First-principles data

Compound	Symmetry	System	Theory	Remark	Result
SrZrO3	Imma	-2.4% biaxial strain in the (001) plane, other dimensions held	rigid-ion Morse (force field)	-	strain energy E_s 19.86 meV atom⁻¹; mean in-plane normal stress in the tension-positive convention -9.937 GPa
CSi3	P3m1	+2.4% biaxial strain in the (0001) plane, other dimensions held	Tersoff (force field)	-	strain energy E_s 15.08 meV atom⁻¹; mean in-plane normal stress in the tension-positive convention 6.559 GPa
rhombohedral GaIn₃SbP₃	R3m	-1% (0001) biaxial strain	PET-OMAD-S (machine-learned potential)	-	strain energy E_s 1.876 meV atom⁻¹; mean in-plane normal stress in the tension-positive convention -1.155 GPa
2H-GaS	-	+1.5% (0001) biaxial strain	PBE+D3(BJ)	-	strain energy E_s 3.922 meV atom⁻¹; mean in-plane normal stress in the tension-positive convention 1.895 GPa
rhombohedral Al₆GaP₇	R3m	uniaxial strain ε = +1% along [1-100]	GFN1-xTB (tight binding)	-	strain energy E_s 0.665 meV atom⁻¹; uniaxial stress (tension positive) 0.989 GPa
CdI2-type HfSe₂	-	uniaxial strain ε = -0.8% along [11-20]	LDA	-	strain energy E_s 0.620 meV atom⁻¹; uniaxial stress (tension positive) -0.933 GPa
orthorhombic Ge₂SeTe	Pmn2₁	strained +2.25% in shear between [001] and [010]	LDA	-	strain energy E_s 0.659 meV atom⁻¹; shear stress σ_s 0.387 GPa; harmonic mean of the directional hole effective masses 0.253 m0
cubic SnBaO₃	-	uniaxial strain ε = +0.5% along [001]	rigid-ion Morse (force field)	-	strain energy E_s 0.231 meV atom⁻¹; uniaxial stress (tension positive) 1.049 GPa
Co5Cu	P-3m1	-1.6% biaxial strain in the (0001) plane	PBE	doubtful	strain energy E_s 8.015 meV atom⁻¹
Ca3Ag3P2As	P-6	-3% uniaxial strain along [1-100]	PBEsol	-	strain energy E_s 6.627 meV atom⁻¹; uniaxial stress (tension positive) -3.615 GPa
rock-salt LiCl	-	+1.6% (110) biaxial strain	PBEsol	-	strain energy E_s 1.650 meV atom⁻¹; mean in-plane normal stress in the tension-positive convention 1.155 GPa
trigonal Al₂Ga₄P₃As₃	P3m1	uniaxial strain ε = +0.5% along [11-20]	PET-OMat-S+D3(BJ) (machine-learned potential)	-	strain energy E_s 0.169 meV atom⁻¹; uniaxial stress (tension positive) 0.533 GPa
trigonal Zn₄S₂SeTe	P3m1	uniaxial strain ε = +3% along [0001]	PET-OMat-S (machine-learned potential)	-	strain energy E_s 6.137 meV atom⁻¹; uniaxial stress (tension positive) 2.835 GPa
monoclinic Ni₂Pd₂SiGe₃	Pm	-2% (001) biaxial strain	MACE-MPA-0 (machine-learned potential)	-	strain energy E_s 6.763 meV atom⁻¹; mean in-plane normal stress in the tension-positive convention -3.804 GPa
orthorhombic MoWV₂S₈	Pmm2	(010) plane strained biaxially by +3%, remaining dimensions unchanged	PBE+D3(BJ)	-	strain energy E_s 21.89 meV atom⁻¹; mean in-plane normal stress in the tension-positive convention 6.788 GPa
YSc3AlN5	Cm	-0.5% biaxial strain in the (010) plane	PBEsol	-	strain energy E_s 0.873 meV atom⁻¹; mean in-plane normal stress in the tension-positive convention -2.101 GPa
W₃S₄Se₂	-	isolated sheet, uniaxial strain ε_xx = -3%, x ∥ shortest lattice vector	PET-OMAD-S (machine-learned potential)	-	strain energy E_s 10.72 meV atom⁻¹; uniaxial membrane stress (negative in compression) -4.100 N/m
Co3NiCu4	C2	+1% biaxial strain in the (100) plane, other dimensions held	MACE-MPA-0 (machine-learned potential)	-	strain energy E_s 2.724 meV atom⁻¹; mean in-plane normal stress in the tension-positive convention 3.706 GPa
RbAuSe	Cmcm	+3% shear strain between [001] and [010]	PBEsol	doubtful: it relaxed to a cell whose proportions differ from the given one's by over 8%	strain energy E_s 1.467 meV atom⁻¹; shear stress σ_s 0.496 GPa
MnFeC2O6	R-3	-1.5% biaxial strain in the (0001) plane	PET-OMat-S (machine-learned potential)	-	strain energy E_s 3.276 meV atom⁻¹; mean in-plane normal stress in the tension-positive convention -3.292 GPa
hexagonal AlTi₃C₂	P6₃/mmc	-1.5% (0001) biaxial strain	PET-OMat-S (machine-learned potential)	-	strain energy E_s 6.996 meV atom⁻¹; mean in-plane normal stress in the tension-positive convention -6.034 GPa
Cu2WS4	-	sheet, +2% uniaxial strain in its plane, at right angles to a shortest lattice vector	PET-OMat-S (machine-learned potential)	-	strain energy E_s 2.708 meV atom⁻¹; uniaxial membrane stress (negative in compression) 1.010 N/m
BiSbTe₃	-	isolated sheet, -1% equibiaxial in-plane strain	MACE-MPA-0+D3(BJ) (machine-learned potential)	-	strain energy E_s 1.424 meV atom⁻¹; mean in-plane stress (σ_xx + σ_yy)/2 (negative in compression) -0.721 N/m
alpha-Al2S3	P61	+1% biaxial strain in the (0001) plane	PBE	-	strain energy E_s 0.754 meV atom⁻¹; mean in-plane normal stress in the tension-positive convention 0.541 GPa
tetragonal Cr₅B₃	I4/mcm	uniaxial strain ∥ [001]: -3.6%, transverse dimensions constant	PET-OMAD-S (machine-learned potential)	-	strain energy E_s 18.79 meV atom⁻¹; uniaxial stress (tension positive) -19.71 GPa
monoclinic Bi₃SbTe₆	Pm	uniaxial strain ε = -2.4% along [100]	r²SCAN+D3(BJ)	-	strain energy E_s 3.280 meV atom⁻¹; uniaxial stress (tension positive) -1.250 GPa
Mn3Fe3Ni4	P4/mmm	+3.6% uniaxial strain along [110], other dimensions held	PET-OMat-S (machine-learned potential)	-	strain energy E_s 6.089 meV atom⁻¹; uniaxial stress (tension positive) 4.335 GPa
monoclinic Sn₃Ge₄Te₇	C2/m	+1.5% (010) biaxial strain	r2SCAN	-	strain energy E_s 3.837 meV atom⁻¹; mean in-plane normal stress in the tension-positive convention 1.376 GPa
trigonal ZnMgO₂	P3m1	+2% (0001) biaxial strain	PBEsol	-	strain energy E_s 5.320 meV atom⁻¹; mean in-plane normal stress in the tension-positive convention 3.426 GPa
Al2TaNbO8	Cm	+2.4% biaxial strain in the (010) plane, other dimensions held	SevenNet-l3i5 (machine-learned potential)	-	strain energy E_s 17.05 meV atom⁻¹; mean in-plane normal stress in the tension-positive convention 8.789 GPa
14H-SiC	P3m1	+1.6% uniaxial strain along [1-100], other dimensions held	PBEsol	-	strain energy E_s 3.950 meV atom⁻¹; uniaxial stress (tension positive) 7.647 GPa
rhombohedral TiPbLa₂O₆	R-3	+2.4% (0001) biaxial strain	MACE-MPA-0+D3(BJ) (machine-learned potential)	-	strain energy E_s 16.28 meV atom⁻¹; mean in-plane normal stress in the tension-positive convention 7.032 GPa